Calculated properties

We ran LDA on vacancy-ordered double perovskite rubidium hexachlorotellurate(111) (Fm-3m) (12.2 Å film) (remark: doubtful: it includes the strain energy of another functional's geometry) and found that its γ_surf is 0.11 J m⁻².
We ran GGA-PBEsol on the (100) surface of Ag3Sb (Pmmn) (4.8 Å film) and found that its work function is 4.37 eV.
We ran GGA-PBEsol on Si4TaTi(010) (Amm2) (7.1 Å film) and found that its DOS within ~0.2 eV of EF is 0.467 states/eV per atom.
When a Va_B[0] center in BCoNi (Fmmm) (under -2.4% of biaxial strain in the (100) plane ({001} on the underlying tetragonal axes), 24-atom cell) is calculated with MS2, the DOS within ~0.4 eV of EF is 0.619 states/eV per atom, the spin polarization ratio near the Fermi energy is -27.47 %, the total spin moment ms of the cell is 11.45 μ_B and the maximum atom-resolved spin moment is 1.450 μ_B.
We ran revTPSS on a Ge_Si center (next to 2 Mo, 6 Si and 4 Ti) in MoSi2Ti (Pmm2) (1 in 16) (remark: doubtful: it includes the strain energy of another functional's geometry) and found that its ΔE_sub is 0.22 eV.
We ran GGA-PBEsol on the (110) surface of ZrTaC2 (P4/mmm) (9.2 Å film) (remark: doubtful: it includes the strain energy of another functional's geometry) and found that its γ_surf is 1.75 J m⁻².
We ran GGA-PBE on GeSi3W2 (Amm2) and found that its formation energy from the elements is -0.21 eV per atom.
When a sheet of MnBi2Te4 (R-3m) (2 layers) is calculated with LDA, the electron affinity χ is 4.25 eV.
In the lab, BiSbSe2Te (phase not stated) shows a band gap of 0.3 eV (single crystal, approximate, bulk gap of topological insulator). When BiSbSe2Te (R3m) is calculated with GGA-PBEsol, the calculated band gap is 0.42 eV.
When a (111)-oriented film of chromium (about 7 Å thick, with V for the outermost Cr) is calculated with r²SCAN, the DOS within ~0.2 eV of EF is 0.988 states/eV per atom.
We ran PBE+D3(BJ) on N substituting for S (next to 3 Ta) in TaWS2Se2 (P3m1) (1 in 8) and found that its unit-cell parameter a is 3.273 angstrom, its lattice constant c is 12.41 angstrom, its doped-site bond distance d_avg, averaged over the 3 nearest neighbours is 2.017 angstrom and its change in cell volume per atom is -0.656 %.
We ran GGA-PBEsol on Al3Rh(11-20) (P-6m2) (8.7 Å film) and found that its DOS within ~0.2 eV of EF is 0.555 states/eV per atom.
When HfC (P63mc) is calculated with vdW-DF, the calculated widest gap in the density of states around EF is 0.881 eV and the calculated E_LUMO − E_HOMO is 0.881 eV.
We ran GGA-PBE on PdPtSi2(100) (Pmn2_1) (3.6 Å film) and found that its DOS within ~0.2 eV of EF is 0.649 states/eV per atom.
We ran BLYP on a Cd_Sb center in a sheet of BiSbTe3 (1 in 4) (remark: doubtful: it includes the strain energy of another functional's geometry) and found that its ΔE_sub is 0.25 eV.
When an As_Se center (next to 3 Pt) in PtS4Se2Sn2 (P3m1) (1 in 8) is calculated with GGA-PBE (remark: doubtful: the moment doesn't fit the electron count, so bands are partly filled on this k-mesh), the total spin moment ms of the cell is 0.778 μ_B and the maximum atom-resolved spin moment is 0.184 μ_B.
We ran GGA-PBE on a neutral C-on-Si antisite (next to 4 Si) in Si5C3 (P-43m) (32-atom cell, Si-rich) (remark: doubtful: it includes the strain energy of another functional's geometry) and found that its formation enthalpy is -3.69 eV.
When a two-dimensional (2D) nanosheet of Ge2RhTe6V is calculated with optB88-vdW (remark: doubtful: it includes the strain energy of another functional's geometry), the formation energy from the elements is -0.09 eV per atom.
When a two-dimensional (2D) nanosheet of BiSbSnTe4 (R-3m) (2 layers) is calculated with r2SCAN+rVV10, the electron affinity χ is 4.30 eV.
When Al3GaN6ScY (C2) is calculated with LDA, the cell volume per atom is 9.8 Å³ per atom.
We ran MS2 on bismuth phosphate(100) (Cmcm) (10.5 Å film) (remark: doubtful: it includes the strain energy of another functional's geometry) and found that its γ_surf is 0.47 J m⁻².
We ran MACE-MPA-0 (machine-learned potential) on Y2ScSb3 (Immm) and found that its shear modulus (VRH average) is 36.38 GPa, its E_Hill is 90.77 GPa, its maximum phonon frequency at Γ (simulation cell) is 193.8 cm-1, its enthalpy of mixing ΔH_mix from the Fm-3m end members YSb and ScSb is 17.81 meV/atom, its Poisson's ratio (Voigt–Reuss–Hill average) is 0.248 and its speed of sound (longitudinal, polycrystalline) is 4.361 km s⁻¹.
We ran GGA-PBEsol on a Mg_Hg center in Ac4Ge2HgLi (R-3m) (1 in 4) and found that its ΔE_sub is 1.10 eV.
We ran PW91 on a two-dimensional (2D) nanosheet of CrGeTe3 and found that its calculated band gap is 0.20 eV.
We ran GGA-PBE on a Cr_Mn center (site 1 of 2) in BiMn2O6Sb (R3) (1 in 6) and found that its unit-cell parameter a is 5.593 angstrom, its lattice constant c is 14.04 angstrom, its doped-site bond distance d_avg, averaged over the 6 nearest neighbours is 2.013 angstrom and its change in cell volume per atom is -0.621 %.
When the (11-20) surface of CoPtSi4 (R-3m) (5.8 Å film) is calculated with r2SCAN+rVV10, the γ_surf is 1.77 J m⁻².
When rhombohedral bismuth(11-20) (R-3m) (9.2 Å film) is calculated with GGA-PBE (remark: doubtful), the DOS within ~0.2 eV of EF is 0.251 states/eV per atom.
When Ag2Al2Cu(010) (Immm) (7.8 Å film) is calculated with r²SCAN, the work function is 4.33 eV.
We ran GFN1-xTB (tight binding) on Al2GaIn5N8 (Pm) and found that its cell volume per atom is 15.4 Å³ per atom.
When SiO2 (quartz, P3121) is measured, the mean surface energy is 0.78 J/m² (powder). When the (0001) facet of quartz (silica) (P3_221) (9.2 Å film) is calculated with MACE-MPA-0 (machine-learned potential), the γ_surf is 2.20 J m⁻².
Experiment gives K2PtBr6 (Fm-3m) a formation enthalpy of -1040 kJ/mol (single crystal, 298 K). We ran SCAN on cubic K2PtBr6 (Fm-3m) (remark: doubtful: it includes the strain energy of another functional's geometry) and found that its formation energy from the elements is -1.29 eV per atom.
We ran r²SCAN on a Va_Si[0] center (site 1 of 8) in GeSi2 (P3m1) (48-atom cell, Ge-rich) (remark: doubtful: it includes the strain energy of another functional's geometry) and found that its formation enthalpy is 2.86 eV.